Computed values

| crystal | system | method | remark | solution energy relative to bixbyite Y2O3 and monoclinic HfO2 [eV per Y] | unsigned change in vacuum-level step relative to the undoped film [eV] |
|---|---|---|---|---|---|
| free-standing (111) slab of monoclinic (P21/c) HfO2 with 6 cation layers | Hf-site Y doping at mid-thickness, 2 Y and 1 vacant O site per 49 Å² of film, uncapped | r²SCAN on r²SCAN+rVV10 geometries | not checked against measurements | 0.747 | 0.24 |